Simulation summary

| compound | space group | system | theory | remark | result |
|---|---|---|---|---|---|
| NH₃-mediated hydrolytic Ge–Ge scission of Ge(GeH₃)₃-GeH₃, a cluster model for germanium, in water | - | direct mechanism with no adduct intermediate, 3 additional explicit waters, etchant concentration 1 mol/L | LC-ωPBE-D3(BJ)/SMD//B3LYP-D4 | this method missed its lab check; ωB97M-V's barriers for Ge and SiGe are far above those from measured etch rates | Gibbs energy barrier at 25 °C (largest rise from the reactants or any minimum reached first) 153.7 kJ/mol; log10 of the Eyring rate per bond in s⁻¹ (25 °C, 1 mol/L of etchant) -14.1 |
| amorphous In-Ga-Zn oxide (In:Ga:Zn = 4:1:1) | - | O atom (bonded to 2 In and 1 Ga; 3.49 Å from the defect) at interstitial H (charge +1; as a hydroxyl; nearest metals In at 2.5 Å, In at 2.6 Å, In at 2.6 Å, In at 2.7 Å and Ga at 2.8 Å) | DFT (r2SCAN) | such values missed their lab check; a learned potential made the glass; the sign means little, as η is near 1 | quadrupole coupling C_Q of ¹⁷O 3.94 MHz; field-gradient asymmetry η 0.94 |
| zirconium diboride | P6/mmm, No. 191 | Ge substitutional on B | optB86b-vdW on r²SCAN geometries | not checked against measurements; may not be converged with the cell's size | solution energy (against bulk Ge and bulk B) 3.20 eV |
| amorphous 10:1:1 indium-gallium-zinc oxide | - | O atom (bonded to 2 In and 1 Ga; 2.94 Å from the defect) at an O vacancy with one H 2.7 Å away (charge -1; as H on metal; the missing O was bonded to 3 In; the metals nearest to the vacant site are Ga at 1.6 Å, In at 2.1 Å, In at 2.1 Å, In at 2.2 Å and In at 3.9 Å) | LAK on r²SCAN geometries | such values missed their lab check; a learned potential made the glass; it may ionize in a larger cell; metals trap two of the electrons, and in HSE06 such forms are almost never as stable as charge +1 | quadrupole coupling C_Q of ¹⁷O 3.78 MHz |
| diamond-cubic Ge | Fd-3m | Sb on Ge's site next to a vacancy of Ge, at the measured lattice, charge -2, spin 1/2, about Cs symmetry, nucleus: Ge with 4 Ge at 2.45 to 2.46 Å, 4.28 Å from the atom with the most spin, mean of 2 alike | PBEsol on HSE06 geometries | probably depends on the cell's size | net spin on the atom (in its Voronoi cell) 0.017 electrons |
| pristine Cu(111) | - | surface Cu atom (bonded to 9 Cu, and to B of the adsorbate; level with the adsorbate-free surface's top heavy atom; one of 2 alike) beside the adsorbed product of the step BH3 → BH2* + H*, coverage = 1.14/nm2 | r²SCAN on r²SCAN+rVV10 geometries | the product may have lower forms | Bader charge of Cu (ground state) -0.01 e; Bader charge of Cu (with the core hole, counting its charge) 0.47 e; range of the initial-state Cu 2p3/2 shifts over the like atoms (highest less lowest) 0.06 eV |
| Ti2N | P42/mnm | La on Ti's site | PBEsol on r²SCAN geometries | not checked against measurements | solution energy (against bulk La and bulk Ti) 4.26 eV |
| SiO₂/Si(001) stack compressed biaxially by 1.5% | - | Si atom (bonded to 3 Si at 2.31 to 2.33 Å; 2.5 Å from the defect's centre; 3.6 Å into the Si from the interface) at a Si vacancy (charge +1; spin moment 1 μB; 2.1 Å into the Si from the interface) in a stack | hybrid DFT (HSE06) | one small model of the interface | intrinsic-atomic-orbital (IAO) charge of Si (ground state) -0.05 e |
| a-GeSe | - | reaction Ge-Se + NH3 → Ge-NH2 + H-Se of one molecule with one Ge-Se bond, at one Ge–Se–Ge linkage of 101°, 2.51 Å breaking bond selected for a low-energy final state, target Ge bonded to 3 Se, leaving Se to 2 Ge | transition-state theory on r²SCAN+rVV10 | not checked against measurements; a learned potential made the glass; the attacked bond doesn't fully break; no tunnelling or back reaction | log10 of the prefactor in s⁻¹ (including the zero-point term, 25 °C) 15.6; log10 of the rate constant in s⁻¹ (once the molecule is beside the bond, 400 °C) 4.7; log10 of the rate per bond in s⁻¹ (in equilibrium with the gas at 1 bar, 400 °C) -5.1; log10 of the prefactor in s⁻¹ (including the zero-point term, 400 °C) 14.1; log10 of the rate constant in s⁻¹ (once the molecule is beside the bond, 900 °C) 8.3; log10 of the rate per bond in s⁻¹ (in equilibrium with the gas at 1 bar, 900 °C) -0.6 |
| GaSb (F-43m) with C replacing 3.12% of the Ga atoms (5.5×10²⁰ cm⁻³) | - | periodic dopant array, charge state q = 0, cell fixed to the undoped r2SCAN+rVV10 lattice, no SOC | DFT (r2SCAN) | not checked against measurements; its carriers are neither clearly free nor bound | calculated mean energy of the impurity band in the gap (above the valence band edge) 0.42 eV; calculated bottom of the impurity band in the gap (above the valence band edge) 0.00 eV; calculated top of the impurity band in the gap (above the valence band edge) 0.60 eV; filling of the impurity band in the gap 50 %; share on C of the impurity band in the gap 12 %; share on C's neighbors of the impurity band in the gap 35 % |
| monoclinic HfO2 | P21/c | N on O's site next to Zr on Hf's site, charge -1, on the O site with 4 Hf at 2.14 to 2.25 Å | DFT (r2SCAN) | - | Bader charge of O (one atom 4.7 Å from the defect's centre) -1.30 e |
| zinc-blende InP | F-43m | As on In's site, net spin 0 μB at charge +2 and 1 μB at charge +1 | hybrid DFT (HSE06) | such energies were too low in their lab check | vertical emission energy if radiative (electron capture at charge +2) 0.45 eV; vertical photoionization energy (electron release from charge +1) 0.98 eV; vertical emission energy if radiative (hole capture at charge +1) 0.37 eV; vertical photoionization energy (hole release from charge +2) 0.90 eV |
| gas-phase ligand-exchange reaction Ti(CH₃)Cl₃ + SiH(CH₃)₃ → TiH(CH₃)Cl₂ + SiCl(CH₃)₃ | - | - | ωB97M-V//ωB97X-D3(BJ) | not checked against measurements | reaction enthalpy at 298 K 66.9 kJ/mol; Gibbs energy of reaction at 100 °C and 1 bar 60.8 kJ/mol; Gibbs energy of reaction at 200 °C and 1 bar 59.1 kJ/mol; Gibbs energy of reaction at 300 °C and 1 bar 57.4 kJ/mol; Gibbs energy of reaction at 400 °C and 1 bar 55.6 kJ/mol |
| O_i defect in amorphous In-Zn oxide, cation ratio In:Zn = 2:1 | - | - | HSE06 (relaxed in HSE06) | a learned potential made the glass; not checked against measurements; it may sooner change its charge at most sites; a lower hop is often missed | standard deviation over sites of the lowest single-hop barrier (charge -2, the spare oxide ion moves on) 0.33 eV; standard deviation over sites of the lowest single-hop barrier (charge 0, the O-O bond passes to another pair of O) 0.30 eV |
| clean TiN(100) slab | - | Cl atom (in Cl2P; bonded to P, and to Ti of the surface; one of 2 alike) of reacted PCl3 (split into Cl2P (on Ti) and Cl (on Ti)), coverage = 0.86/nm2 | PBEsol ΔSCF on r²SCAN+rVV10 geometries | its lab check passed, but had no case like this; other products may be lower | core-level Cl 2p3/2 binding energy (from the Fermi level, calibrated to one measured line) 199.50 eV |
| the aqueous oxidation of the Al-As bond of Al(OH)2(H2O)-AsH2 (a cluster model of AlAs) by H2O2 | - | 3 further explicit waters, etchant at 1 mol/L, multistep oxidation | PBE0-D3(BJ)/SMD//B3LYP-D4 | this method missed its lab check; includes the metal's uptake of water; the metal may hold too few waters | Gibbs energy of the reactant complex relative to the separated reactants (25 °C) -15.3 kJ/mol; Gibbs energy of the first transition state relative to the separated reactants (Al-O forms, 25 °C) 6.0 kJ/mol; Gibbs energy of the first intermediate relative to the separated reactants (with the bond whole and a new group other than water on the metal, 25 °C) 3.2 kJ/mol; Gibbs energy of the second transition state relative to the separated reactants (2 H transfers, 25 °C) 9.2 kJ/mol; Gibbs energy of the second intermediate relative to the separated reactants (with the bond whole and a new group other than water on the metal, 25 °C) -11.8 kJ/mol; Gibbs energy of the third transition state relative to the separated reactants (As-O forms, Al-As breaks, O-O breaks and H transfer, 25 °C) 34.2 kJ/mol |